Simulation summary

crystal & system & theory & remark & O K-edge XANES onset shift (same atom, with defect minus without) [eV] & ΔE_centroid (O K-edge XAS, relative to the same atom without the defect) [eV] \\
\hline
amorphous InGaZnO4 & O atom (neighbours Zn at 1.97 Å (which has 4 O), Zn at 1.98 Å (4 O), In at 2.09 Å (5 O), Zn at 2.27 Å (4 O); 2.37 Å from the defect) at an O vacancy (charge 0; the missing O was bonded to 1 In and 3 Zn; nearest metals Zn at 1.7 Å, Zn at 1.9 Å, In at 2.0 Å, Zn at 2.5 Å and Ga at 3.5 Å) & LAK with a full core hole on r²SCAN geometries & such values missed their lab check; a learned potential made the glass; it may ionize in a larger cell & -0.01 & -0.54 \\